Q: What does DFT (LDA) give for titanium vanadium silicide (TiVSi) (space group No. 160) (at 6 GPa)?
A: The density of electronic states g(E) within roughly 0.4 eV on either side of the Fermi level is 0.919 states/eV per atom.

Task: estimate the rSCAN result for niobium aluminum carbide (Nb3AlC2) (space group No. 194).
Answer: density of electronic states g(E) within roughly 0.4 eV on either side of the Fermi level 0.270 states/eV per atom

Q: What does DFT-PBE give for palladium cobalt silicide (Pd3Co5Si8) (space group No. 8) (+3% uniaxial strain along [100])?
A: The density of electronic states g(E) within roughly 0.4 eV on either side of the Fermi level is 0.350 states/eV per atom, the strain energy is 6.283 meV/atom and the stress along the uniaxial loading direction (positive for tension) is 5.234 GPa.

Q: What does DFT (LDA) give for zirconium aluminum niobium nitride (ZrAl4Nb3N8) (space group No. 160) (at 10 GPa)?
A: The density of electronic states g(E) within roughly 0.4 eV on either side of the Fermi level is 0.251 states/eV per atom.

Q: What does MS2 give for a sheet of I?
A: The density of electronic states g(E) within roughly 0.4 eV on either side of the Fermi level is 0.439 states/eV per atom.

Q: What does PBE+D3(BJ) give for bismuth vanadium sulfide (BiVS4) (space group No. 187) (spins alternating (0001) planes)?
A: The density of electronic states g(E) within roughly 0.4 eV on either side of the Fermi level is 0.681 states/eV per atom, the maximum spin magnetic moment on a single atom is 0.850 μB and the total energy referenced to the ferromagnetically initialised calculation is -6.89 meV per V atom.

Q: What does rev-vdW-DF2 give for niobium tungsten molybdenum sulfide (NbW2MoS8) (space group No. 25)?
A: The density of electronic states g(E) within roughly 0.4 eV on either side of the Fermi level is 0.234 states/eV per atom.

Task: estimate the DFT-r2SCAN result for intermetallic Ba10InAl10Bi (space group No. 25) (+1.6% biaxial strain in the (001) plane).
Answer: density of electronic states g(E) within roughly 0.4 eV on either side of the Fermi level 0.453 states/eV per atom, strain energy 3.574 meV/atom and half-trace of the in-plane stress tensor (compression negative) 1.040 GPa